First-principles data

Within DFT-r2SCAN, a neutral vacant nickel site (VNi) (site 2 of 2) in hexagonal SnNi<sub>6</sub>Pt in P-6m2, #187 (cell size N<sub>atoms</sub> = 24) is found to have an average outward displacement of the defect's nearest neighbors of -0.015 angstrom and a maximum host-atom displacement of 0.168 angstrom.
A sulfur substitutional on iodine (SI) in rhombohedral LaFBrI in R3m, #160 (1 of 7 replaced) was studied in r²SCAN+D4, where its total spin magnetic moment of the cell equals 1 μB and its maximum spin magnetic moment on a single atom equals 0.711 μB.
Within DFT-r2SCAN, VMo2 in P21/m is found to have a cell length a of 2.708 angstrom, a b-axis lattice constant of 4.370 angstrom, a lattice constant c of 7.506 angstrom, a density of 9.078 g/cc, an average nearest-neighbour interatomic distance of 2.600 angstrom and a β (conventional cell) of 90.42 degrees.
Within r²SCAN+SOC, SrAgAl5Ga in P4mm is found to have a V/N of 20.2 Å^3/atom.
monoclinic Sc<sub>2</sub>YLaO<sub>8</sub> in Cm, #8 was studied in SevenNet-0 (machine-learned potential), where its bulk modulus B equals 121 GPa.
Within PET-MAD-S 1.6 (machine-learned potential), a titanium substitutional on yttrium (TiY) (12-fold site) in tetragonal Pt<sub>5</sub>Y<sub>2</sub>Si<sub>2</sub> in P4/mmm, #123 (1 of 8 replaced) is found to have a ΔE<sub>sub</sub> of 1.44 eV.
Within AM05, tetragonal Al<sub>4</sub>CoRh<sub>2</sub> in P4/mmm, #123 is found to have an electronic DOS in a window of about ±0.4 eV centered on the Fermi energy of 0.469 states/eV per atom.
Within PBEsol+DMFT, the (11-20) surface of rhombohedral NiGeO<sub>3</sub> in R-3, #148 (9.9 Å thick layer) is found to have a highest long-lived on-site d-electron moment in the paramagnetic (PM) phase of 1.914 μB and a largest instantaneous d-shell magnetic moment of 1.942 μB.
Within DFT-r2SCAN, a tin substitutional on gallium (SnGa) in monoclinic GaZn<sub>2</sub>AgSe<sub>4</sub> in Pm, #6 (1 of 4 replaced) is found to have a cell length a of 6.718 angstrom, a b-axis lattice constant of 4.059 angstrom, a lattice constant c of 7.192 angstrom, an average distance from the impurity site to the 4 nearest atoms of 2.730 angstrom and a volume change per atom of 2.212 %.
Within WC, a film with its surfaces parallel to the (001) planes of Pt<sub>4</sub>YGe (~14 Å thick, indexed on the ordered crystal's axes) is found to have an electronic DOS in a window of about ±0.2 eV centered on the Fermi energy of 0.407 states/eV per atom.
An indium substitutional on aluminum (InAl) in L12 trinickel aluminide (x_In = 25%) was studied in DFT (LDA), where its electronic DOS in a window of about ±0.4 eV centered on the Fermi energy equals 1.115 states/eV per atom, its spin polarization near the Fermi level equals -17.60 %, its total spin magnetic moment of the cell equals 2.025 μB and its maximum spin magnetic moment on a single atom equals 0.184 μB.
Within MS-B86bl, a neutral Al-on-Ge antisite (site 1 of 2) in Al2Ge2O7 in P21/m (44-atom cell) is found to have a total spin magnetic moment of the cell of 1 μB and a maximum spin magnetic moment on a single atom of 0.397 μB.
Within vdW-DF3-opt1, the (001) surface of monoclinic ZnTlCl<sub>3</sub> in C2/m, #12 (9.7 Å thick layer) (remark: doubtful: it includes the strain energy of another functional's geometry) is found to have a specific surface energy of 0.13 J m-2.
orthorhombic SnFeAg<sub>2</sub>SeS<sub>3</sub> in Pmn2<sub>1</sub>, #31 was studied in DFT-r2SCAN (remark: not the ground state; doubtful: it includes the strain energy of another functional's geometry), where its ΔE<sub>f</sub> equals -0.35 eV atom⁻¹.
Within DFT-PBEsol, orthorhombic Rb<sub>4</sub>I<sub>3</sub>BrF<sub>4</sub> in Amm2, #38 is found to have a V/N of 28.8 Å^3/atom.
O substituting for P (site 3 of 3) in In4P2AsSb in Pmm2 (1 in 8) was studied in r²SCAN+D3(BJ)-ATM (remark: doubtful), where its ΔE<sub>sub</sub> equals -0.94 eV.
monoclinic In<sub>2</sub>Cu<sub>2</sub>SiGeSe<sub>8</sub> in C2, #5 was studied in evGW@r²SCAN, where its calculated energy gap equals 1.92 eV.
Within r²SCAN+D3(BJ), monoclinic ZrHf<sub>3</sub>S<sub>2</sub>Se<sub>6</sub> in Pm, #6 is found to have a ΔE<sub>f</sub> of -1.64 eV atom⁻¹.
A neutral H interstitial in MnRu2As in P4/mmm (32-atom cell) was studied in DFT-PBEsol, where its electronic DOS in a window of about ±0.4 eV centered on the Fermi energy equals 0.630 states/eV per atom, its spin polarization near the Fermi level equals 42.72 % and its total spin magnetic moment of the cell equals 30.17 μB.
The (100) surface of tetragonal SnFr<sub>2</sub>I<sub>4</sub> in I4/mmm, #139 (6.1 Å thick layer) was studied in HISS, where its calculated E<sub>g</sub>^dir equals 2.527 eV.
Within r²SCAN+SOC, the (010) surface of monoclinic GaMg<sub>2</sub>Ge in P2<sub>1</sub>/m, #11 (7.9 Å thick layer) is found to have an electronic DOS in a window of about ±0.2 eV centered on the Fermi energy of 0.395 states/eV per atom.
Within DFT-PBEsol, TmIn3 in Pm-3m is found to have an electronic DOS in a window of about ±0.2 eV centered on the Fermi energy of 3.002 states/eV per atom, a mean Fermi speed of 1.177 10⁵ m/s, a spin polarization near the Fermi level of -87.31 % and a maximum spin magnetic moment on a single atom of 1.256 μB.
The (010) surface of orthorhombic triiron boride in Pnma, #62 (6.5 Å thick layer) was studied in DFT-r2SCAN, where its electronic DOS in a window of about ±0.2 eV centered on the Fermi energy equals 0.448 states/eV per atom, its spin polarization near the Fermi level equals -39.45 % and its maximum spin magnetic moment on a single atom equals 2.832 μB.
La3Pd2Sn4 in C2/m was studied in SOGGA (remark: doubtful: it includes the strain energy of another functional's geometry), where its ΔE<sub>f</sub> equals -0.88 eV atom⁻¹.
The (110) surface of orthorhombic AlCsSe<sub>2</sub> in Ama2, #40 (8.3 Å thick layer) was studied in r²SCAN+D4 (remark: doubtful: it includes the strain energy of another functional's geometry), where its specific surface energy equals 0.47 J m-2.
A free-standing 2D crystal of monoclinic AgBrCl in P2<sub>1</sub>/m, #11 (1 layer thick) was studied in rVV10, where its ΔE<sub>f</sub> equals -0.42 eV atom⁻¹.
orthorhombic Rb<sub>4</sub>O<sub>8</sub>I<sub>3</sub>Cl in Imm2, #44 was studied in DFT-r2SCAN (remark: doubtful: two programs disagree under PBEsol), where its ΔE<sub>f</sub> equals -0.93 eV atom⁻¹.
Within DFT-PBEsol, monoclinic Fe<sub>3</sub>Si<sub>4</sub> in C2/m, #12 is found to have a ΔE<sub>f</sub> of -0.33 eV atom⁻¹.
Within DFT-HSE06, the (010) surface of orthorhombic PtBa<sub>2</sub>Si in Amm2, #38 (10.1 Å thick layer) is found to have an electronic DOS in a window of about ±0.2 eV centered on the Fermi energy of 0.596 states/eV per atom.
Within vdW-DF-cx, C substituting for N in BaPdN in P42/mmc (1 in 8) is found to have an electronic DOS in a window of about ±0.4 eV centered on the Fermi energy of 0.417 states/eV per atom.
Within PET-OMat-S (machine-learned potential), rhombohedral Ga<sub>2</sub>InLa<sub>4</sub> in R-3m, #166 is found to have a lowest q = 0 optical phonon frequency ν<sub>opt</sub> (minus sign if imaginary) of 54.01 cm^-1.
The (010) surface of monoclinic ScY<sub>5</sub>N<sub>6</sub> in C2/m, #12 (15.3 Å thick layer) was studied in HISS, where its conduction band minimum below the vacuum level equals 1.65 eV.